DFT results

Task: estimate the HSE06 on r²SCAN geometries result for an O atom (bonded to 3 In and 1 Zn; 3.01 Å from the defect) at an O vacancy holding one H (charge -1; as H on metal; the missing O was bonded to 1 In, 1 Ga and 2 Zn; nearest metals In at 1.4 Å, In at 2.1 Å, In at 2.1 Å, Zn at 3.0 Å and Ga at 3.4 Å) in amorphous In-Ga-Zn oxide (In:Ga:Zn = 4:2:3) (remark: such values missed their lab check; a learned potential made the glass; metals trap two of the electrons, and in HSE06 such forms are almost never as stable as charge +1).
Answer: ¹⁷O quadrupole coupling C_Q (eQV_zz/h) 2.09 MHz

Q: What does HSE06 on r²SCAN geometries give for an O atom (bonded to 2 In, 1 Ga and 1 Zn; 3.96 Å from the defect) at interstitial H (charge +1; as a hydroxyl; nearest metals Ga at 2.5 Å, Ga at 2.6 Å, In at 2.6 Å, In at 2.7 Å and In at 2.7 Å) in amorphous InGaZnO4 generated with a cooling rate of 3 K/ps (remark: such values missed their lab check; a learned potential made the glass; the sign means little, as η is near 1)?
A: The ¹⁷O quadrupole coupling C_Q (eQV_zz/h) is -3.32 MHz.

Q: What does DFT-r2SCAN give for an O atom (bonded to 3 In; to 4 In without the defect; 2.91 Å from the defect) at interstitial H (charge -1; as H on metal; nearest metals In at 2.0 Å, In at 2.0 Å, In at 2.8 Å, In at 2.9 Å and In at 3.0 Å) in amorphous 3:1:1 indium-gallium-zinc oxide (remark: such values missed their lab check; a learned potential made the glass; usually not the lowest form at this charge; includes a lasting rearrangement of the glass)?
A: The ¹⁷O quadrupole coupling C_Q (eQV_zz/h) is 6.29 MHz and the electric field gradient asymmetry parameter is 0.26.

Task: estimate the LAK on r²SCAN geometries result for an O atom (bonded to 2 In and 2 Zn; 2.82 Å from the defect) at an O vacancy holding one H (charge -1; as H on metal; the missing O was bonded to 1 In and 3 Zn; nearest metals Zn at 1.8 Å, Zn at 2.1 Å, In at 2.2 Å, Zn at 2.4 Å and Zn at 3.3 Å) in amorphous In-Zn oxide (In:Zn = 1:1) (remark: such values missed their lab check; a learned potential made the glass; it may ionize in a larger cell; metals trap two of the electrons, and in HSE06 such forms are almost never as stable as charge +1).
Answer: ¹⁷O quadrupole coupling C_Q (eQV_zz/h) -2.58 MHz

Q: What does LAK on r²SCAN geometries give for an O atom (neighbours Ga at 1.81 Å (which has 4 O), Zn at 1.98 Å (5 O), In at 2.09 Å (5 O); 2.96 Å from the defect) at an O vacancy (charge +2; the missing O was bonded to 3 In and 1 Ga; nearest metals Ga at 2.1 Å, In at 2.3 Å, In at 2.4 Å, In at 2.8 Å and Zn at 2.9 Å) in amorphous In-Ga-Zn oxide (In:Ga:Zn = 3:2:1) (remark: such values missed their lab check; a learned potential made the glass; includes a lasting rearrangement of the glass; the sign means little, as η is near 1)?
A: The ¹⁷O quadrupole coupling C_Q (eQV_zz/h) is -4.44 MHz and the electric field gradient asymmetry parameter is 0.92.

Q: What does DFT-r2SCAN give for an O atom (bonded to 3 In and 1 Ga; 3.57 Å from the defect) at interstitial H (charge +1; as a hydroxyl; nearest metals In at 2.6 Å, In at 2.7 Å, In at 2.8 Å, Ga at 2.9 Å and In at 3.5 Å) in amorphous In-Ga oxide (In:Ga = 3:1) (remark: such values missed their lab check; a learned potential made the glass; the sign means little, as η is near 1)?
A: The ¹⁷O quadrupole coupling C_Q (eQV_zz/h) is -2.32 MHz and the electric field gradient asymmetry parameter is 0.94.

Q: What does LAK on r²SCAN geometries give for an O atom (bonded to 1 In and 3 Zn at 1.87 to 2.31 Å) in amorphous 2:1:3 indium-gallium-zinc oxide (melt-quench model no. 1, without defects) (remark: such values missed their lab check; a learned potential made the glass)?
A: The ¹⁷O quadrupole coupling C_Q (eQV_zz/h) is 2.24 MHz.

Task: estimate the r²SCAN with semicore states result for an O atom (bonded to 2 In and 2 Ga at 1.93 to 2.22 Å) in amorphous 10:1:1 indium-gallium-zinc oxide (melt-quench model no. 3, without defects) (remark: such values missed their lab check; a learned potential made the glass; the sign means little, as η is near 1).
Answer: ¹⁷O quadrupole coupling C_Q (eQV_zz/h) 1.43 MHz

Q: What does HSE06 on r²SCAN geometries give for an O atom (bonded to 1 In and 2 Ga; 3.65 Å from the defect) at an O vacancy holding one H (charge -1; as H on metal; the missing O was bonded to 4 In; nearest metals In at 2.1 Å, In at 2.3 Å, In at 2.3 Å, In at 2.6 Å and Ga at 3.1 Å) in a-InGaO (In:Ga = 1:1) (remark: such values missed their lab check; a learned potential made the glass; it may ionize in a larger cell; metals trap two of the electrons, and in HSE06 such forms are almost never as stable as charge +1)?
A: The ¹⁷O quadrupole coupling C_Q (eQV_zz/h) is 3.52 MHz.

Task: estimate the HSE06 on r²SCAN geometries result for an O atom (bonded to 2 In and 2 Zn; 2.59 Å from the defect) at interstitial H (charge -1; as H on metal; nearest metals In at 1.8 Å, Zn at 2.1 Å, In at 2.6 Å, Zn at 2.8 Å and In at 3.0 Å) in amorphous 4:1:1 indium-gallium-zinc oxide (remark: such values missed their lab check; a learned potential made the glass; usually not the lowest form at this charge).
Answer: ¹⁷O quadrupole coupling C_Q (eQV_zz/h) -1.62 MHz

Q: What does LAK on r²SCAN geometries give for an O atom (neighbours Ga at 1.90 Å (which has 5 O), Ga at 1.99 Å (4 O), In at 2.13 Å (6 O), In at 2.43 Å (6 O); 2.79 Å from the defect) at an O vacancy (charge +2; the missing O was bonded to 1 In and 2 Ga; nearest metals Ga at 2.3 Å, Ga at 2.4 Å, In at 2.4 Å, Ga at 3.1 Å and Ga at 3.1 Å) in a-InGaO (In:Ga = 2:1) (remark: such values missed their lab check; a learned potential made the glass; the structure isn't a minimum in HSE06; includes a lasting rearrangement of the glass)?
A: The ¹⁷O quadrupole coupling C_Q (eQV_zz/h) is -3.23 MHz and the electric field gradient asymmetry parameter is 0.42.

Q: What does r²SCAN with semicore states give for an O atom (bonded to 2 In, 1 Ga and 1 Zn at 1.88 to 2.31 Å) in amorphous In-Ga-Zn oxide (In:Ga:Zn = 2:1:1) (defect-free, quenched sample 6) (remark: such values missed their lab check; a learned potential made the glass)?
A: The ¹⁷O quadrupole coupling C_Q (eQV_zz/h) is 2.61 MHz.

Task: estimate the DFT-r2SCAN result for an O atom (bonded to 3 In and 1 Zn; 3.33 Å from the defect) at interstitial H (charge +1; as a hydroxyl; nearest metals In at 2.4 Å, Zn at 2.5 Å, In at 2.6 Å, Zn at 2.9 Å and In at 3.2 Å) in amorphous In-Zn oxide (In:Zn = 5:1) (remark: such values missed their lab check; a learned potential made the glass).
Answer: ¹⁷O quadrupole coupling C_Q (eQV_zz/h) -3.03 MHz and electric field gradient asymmetry parameter 0.78

Task: estimate the HSE06 on r²SCAN geometries result for an O atom (bonded to 3 Ga; 2.98 Å from the defect) at interstitial H (charge +1; as a hydroxyl; nearest metals Ga at 2.5 Å, Ga at 2.6 Å, Ga at 2.9 Å, Ga at 3.0 Å and Ga at 3.3 Å) in Ga2O3 (amorphous) (remark: such values missed their lab check; a learned potential made the glass).
Answer: ¹⁷O quadrupole coupling C_Q (eQV_zz/h) 5.38 MHz

Task: estimate the DFT-r2SCAN result for an O atom (bonded to 3 Ga; 2.91 Å from the defect) at an O vacancy (charge 0; the missing O was bonded to 3 Ga; nearest metals Ga at 1.4 Å, Ga at 1.6 Å, Ga at 2.3 Å, Ga at 3.4 Å and Zn at 3.4 Å) in a-GaZnO (Ga:Zn = 2:1) (remark: such values missed their lab check; a learned potential made the glass).
Answer: ¹⁷O quadrupole coupling C_Q (eQV_zz/h) 5.25 MHz and electric field gradient asymmetry parameter 0.88

Q: What does HSE06 on r²SCAN geometries give for an O atom (bonded to 4 Zn; 3.07 Å from the defect) at an O vacancy (charge 0; the missing O was bonded to 2 In and 1 Zn; nearest metals Zn at 1.6 Å, In at 1.9 Å, In at 2.3 Å, Zn at 2.7 Å and Zn at 3.1 Å) in a-InZnO (In:Zn = 1:3) (remark: such values missed their lab check; a learned potential made the glass; it may ionize in a larger cell)?
A: The ¹⁷O quadrupole coupling C_Q (eQV_zz/h) is 2.79 MHz.

Q: What does LAK on r²SCAN geometries give for an O atom (bonded to 1 In, 1 Ga and 1 Zn; 3.01 Å from the defect) at an O vacancy (charge 0; the missing O was bonded to 1 In, 1 Ga and 2 Zn; nearest metals Zn at 1.6 Å, Zn at 1.7 Å, In at 2.1 Å, Ga at 2.9 Å and Ga at 3.7 Å) in amorphous In-Ga-Zn oxide (In:Ga:Zn = 1:1:2) (remark: such values missed their lab check; a learned potential made the glass; includes a lasting rearrangement of the glass)?
A: The ¹⁷O quadrupole coupling C_Q (eQV_zz/h) is 4.02 MHz.

Task: estimate the HSE06 on r²SCAN geometries result for an O atom (bonded to 3 Ga; 2.80 Å from the defect) at interstitial H (charge -1; as a hydroxyl; nearest metals Ga at 2.5 Å, Ga at 2.6 Å, Ga at 2.6 Å, In at 2.7 Å and Ga at 3.4 Å) in amorphous 1:2:1 indium-gallium-zinc oxide (remark: such values missed their lab check; a learned potential made the glass; metals trap two of the electrons, and in HSE06 such forms are almost never as stable as charge +1; includes a lasting rearrangement of the glass).
Answer: ¹⁷O quadrupole coupling C_Q (eQV_zz/h) 4.44 MHz

Q: What does LAK on r²SCAN geometries give for an O atom (bonded to 1 Ga and 2 Zn; 3.03 Å from the defect) at an O vacancy holding one H (charge -1; as H on metal; the missing O was bonded to 1 Ga and 3 Zn; nearest metals Zn at 1.4 Å, Zn at 1.4 Å, Zn at 1.6 Å, Zn at 3.4 Å and Zn at 3.4 Å) in amorphous 1:3:6 indium-gallium-zinc oxide (remark: such values missed their lab check; a learned potential made the glass; metals trap two of the electrons, and in HSE06 such forms are almost never as stable as charge +1)?
A: The ¹⁷O quadrupole coupling C_Q (eQV_zz/h) is 4.98 MHz.

Q: What does HSE06 on r²SCAN geometries give for an O atom (bonded to 3 Ga; 2.40 Å from the defect) at an O vacancy holding one H (charge +1; as H on metal; the missing O was bonded to 2 In and 1 Ga; nearest metals Ga at 1.8 Å, In at 2.1 Å, In at 2.2 Å, Ga at 3.1 Å and Ga at 3.2 Å) in amorphous 1:3:2 indium-gallium-zinc oxide (remark: such values missed their lab check; a learned potential made the glass)?
A: The ¹⁷O quadrupole coupling C_Q (eQV_zz/h) is 4.29 MHz.

Q: What does HSE06 on r²SCAN geometries give for an O atom (bonded to 4 In at 2.15 to 2.41 Å) in In2O3 (amorphous) (melt-quench model no. 2, without defects) (remark: such values missed their lab check; a learned potential made the glass)?
A: The ¹⁷O quadrupole coupling C_Q (eQV_zz/h) is -1.94 MHz.

Q: What does DFT-r2SCAN give for an O atom (bonded to 2 In and 1 Ga at 1.85 to 2.12 Å) in amorphous In-Ga-Zn oxide (In:Ga:Zn = 5:1:3) (defect-free, quenched sample 4) (remark: such values missed their lab check; a learned potential made the glass)?
A: The ¹⁷O quadrupole coupling C_Q (eQV_zz/h) is 6.00 MHz and the electric field gradient asymmetry parameter is 0.43.

Q: What does DFT-r2SCAN give for an O atom (bonded to 3 In and 1 Zn at 2.05 to 2.16 Å) in amorphous In-Ga-Zn oxide (In:Ga:Zn = 1:1:4) (defect-free, quenched sample 4) (remark: such values missed their lab check; a learned potential made the glass)?
A: The ¹⁷O quadrupole coupling C_Q (eQV_zz/h) is 2.37 MHz and the electric field gradient asymmetry parameter is 0.69.

Q: What does DFT-r2SCAN give for an O atom (bonded to 1 In and 3 Zn at 1.96 to 2.14 Å) in amorphous In-Zn oxide (In:Zn = 1:5) (defect-free, quenched sample 1) (remark: such values missed their lab check; a learned potential made the glass)?
A: The ¹⁷O quadrupole coupling C_Q (eQV_zz/h) is -2.03 MHz and the electric field gradient asymmetry parameter is 0.28.

Q: What does DFT-r2SCAN give for an O atom (bonded to 1 In, 1 Ga and 2 Zn; 3.41 Å from the defect) at an O vacancy holding two H (charge 0; as two H on metals; the missing O was bonded to 2 In and 1 Ga; nearest metals Ga at 1.8 Å, In at 2.1 Å, In at 2.4 Å, Ga at 3.4 Å and Zn at 3.5 Å) in amorphous In-Ga-Zn oxide (In:Ga:Zn = 3:1:2) (remark: such values missed their lab check; a learned potential made the glass)?
A: The ¹⁷O quadrupole coupling C_Q (eQV_zz/h) is 2.21 MHz and the electric field gradient asymmetry parameter is 0.61.

Q: What does DFT-r2SCAN give for an O atom (bonded to 2 In and 1 Zn; 3.79 Å from the defect) at interstitial H (charge -1; as a hydroxyl; nearest metals Zn at 2.4 Å, Zn at 2.5 Å, In at 2.5 Å, Zn at 2.5 Å and In at 2.9 Å) in amorphous 5:1:6 indium-gallium-zinc oxide (remark: such values missed their lab check; a learned potential made the glass; metals trap two of the electrons, and in HSE06 such forms are almost never as stable as charge +1; includes a lasting rearrangement of the glass)?
A: The ¹⁷O quadrupole coupling C_Q (eQV_zz/h) is 4.37 MHz and the electric field gradient asymmetry parameter is 0.67.

Task: estimate the LAK on r²SCAN geometries result for an O atom (bonded to 2 In and 1 Ga at 1.84 to 2.16 Å) in amorphous 2:2:1 indium-gallium-zinc oxide (melt-quench model no. 4, without defects) (remark: such values missed their lab check; a learned potential made the glass).
Answer: ¹⁷O quadrupole coupling C_Q (eQV_zz/h) 4.24 MHz

Task: estimate the HSE06 on r²SCAN geometries result for an O atom (bonded to 1 Ga and 3 Zn; 3.03 Å from the defect) at an O vacancy holding two H (charge 0; as two H on metals; the missing O was bonded to 2 Ga and 2 Zn; nearest metals Ga at 1.9 Å, Zn at 2.3 Å, Zn at 2.7 Å, Zn at 3.0 Å and Ga at 3.0 Å) in a-GaZnO (Ga:Zn = 1:1) (remark: such values missed their lab check; a learned potential made the glass).
Answer: ¹⁷O quadrupole coupling C_Q (eQV_zz/h) 1.98 MHz